{"formula": "BAs (boron arsenide)", "sg": "F-43m, no. 216", "case": "[211] tensile deformation with full transverse and shear relaxation", "xc": "r2SCAN", "remark": "on a k-mesh that may miss the band edges", "computed band gap (at 20% tensile strain) [eV]": 0.11}
{"formula": "BeSe (beryllium selenide)", "sg": "F-43m, no. 216", "case": "[100] tensile deformation with full transverse and shear relaxation", "xc": "r2SCAN", "remark": "on a k-mesh that may miss the band edges; past the first instability in r2SCAN", "computed band gap (at 30% tensile strain) [eV]": 1.84, "computed band gap (at 32.5% tensile strain) [eV]": 1.52, "computed band gap (at 35% tensile strain) [eV]": 1.20, "computed band gap (at 37.5% tensile strain) [eV]": 0.89, "computed band gap (at 40% tensile strain) [eV]": 0.59, "computed band gap (at 42.5% tensile strain) [eV]": 0.30}
{"formula": "BeTe (beryllium telluride)", "sg": "F-43m, no. 216", "case": "cleavage along the (100) plane, interlayer spacing 1.42 Å at the cut, Be termination on one face and Te on the other", "xc": "r2SCAN", "remark": "on a k-mesh that may miss the band edges", "computed band gap (at a rigid opening of 0.15 Å) [eV]": 2.32, "computed band gap (at a rigid opening of 0.3 Å) [eV]": 2.14, "computed band gap (at a rigid opening of 0.45 Å) [eV]": 1.86, "computed band gap (at a rigid opening of 0.6 Å) [eV]": 1.50, "computed band gap (at a rigid opening of 0.8 Å) [eV]": 0.89, "computed band gap (at a rigid opening of 0.95 Å) [eV]": 0.43}
{"formula": "CdTe (cadmium telluride)", "sg": "F-43m, no. 216", "case": "under uniaxial strain perpendicular to (110), in-plane lattice parameters fixed", "xc": "HSE06 on r2SCAN geometries", "remark": "past the first instability in r2SCAN; on a coarse k-mesh that may miss the band edges", "band gap (at r2SCAN's highest stress) [eV]": 0.98}
{"formula": "AlN (aluminum nitride)", "sg": "P63mc, no. 186", "case": "cleavage fracture on a (10-10) plane decorated with Sb_N substitutional defects, wurtzite phase, Sb areal density 1.62 nm⁻², i.e. 1 per 4 in-plane primitive cells, no net charge, cleavage between atomic layers separated by 1.79 Å, mixed Al/N termination on each side", "xc": "r2SCAN", "remark": "on a k-mesh that may miss the band edges", "computed band gap (at a rigid opening of 0.25 Å) [eV]": 2.73, "computed band gap (at a rigid opening of 0.45 Å) [eV]": 2.38, "computed band gap (at a rigid opening of 0.65 Å) [eV]": 2.02, "computed band gap (at a rigid opening of 0.9 Å) [eV]": 1.59, "computed band gap (at a rigid opening of 1.4 Å) [eV]": 0.97, "computed band gap (at a rigid opening of 2.2 Å) [eV]": 0.53}
{"formula": "KTaO3 (KTO)", "sg": "Pm-3m, no. 221", "case": "cubic perovskite structure", "xc": "r2SCAN", "remark": "on a k-mesh that may miss the band edges", "computed band gap [eV]": 2.62, "measured": "band gap 3.5 eV (n-type)"}
{"formula": "SiC (silicon carbide)", "sg": "P63mc, no. 186", "case": "cleavage along the (11-20) plane, 4H crystal, fracture plane between layers originally 1.54 Å apart, Si and C surface atoms on each half", "xc": "r2SCAN", "remark": "on a k-mesh that may miss the band edges", "computed band gap (at a rigid opening of 1.05 Å) [eV]": 1.45, "computed band gap (at a rigid opening of 1.4 Å) [eV]": 1.20, "computed band gap (at a rigid opening of 1.9 Å) [eV]": 0.90, "computed band gap (at a rigid opening of 2.6 Å) [eV]": 0.64, "computed band gap (at a rigid opening of 3.6 Å) [eV]": 0.67}
{"formula": "MgAl2O4", "sg": "Fd-3m", "case": "cleavage on the (111) plane, spinel structure, cut between atomic planes 0.58 Å apart, with Mg outermost on one side and Al on the other", "xc": "r2SCAN", "remark": "on a k-mesh that may miss the band edges", "computed band gap (at a rigid opening of 0.15 Å) [eV]": 5.85, "computed band gap (at a rigid opening of 0.3 Å) [eV]": 5.30, "computed band gap (at a rigid opening of 0.45 Å) [eV]": 4.64, "computed band gap (at a rigid opening of 0.6 Å) [eV]": 3.90, "computed band gap (at a rigid opening of 0.8 Å) [eV]": 2.89, "computed band gap (at a rigid opening of 1.05 Å) [eV]": 1.71}
{"formula": "GaN", "sg": "P63mc", "case": "cleavage through a sheet of interstitial H in the (10-10) plane, wurtzite structure, 3.02 H per nm² or 1 per 2 primitive cells of the plane, neutral cell, cut between atomic planes 1.84 Å apart, with Ga and N outermost on both sides", "xc": "r2SCAN", "remark": "on a k-mesh that may miss the band edges", "computed band gap (at a rigid opening of 0.25 Å) [eV]": 0.00, "computed band gap (at a rigid opening of 0.45 Å) [eV]": 0.00, "computed band gap (at a rigid opening of 0.65 Å) [eV]": 0.00, "computed band gap (at a rigid opening of 0.9 Å) [eV]": 0.00, "computed band gap (at a rigid opening of 1.4 Å) [eV]": 0.00, "computed band gap (at a rigid opening of 2.2 Å) [eV]": 0.00}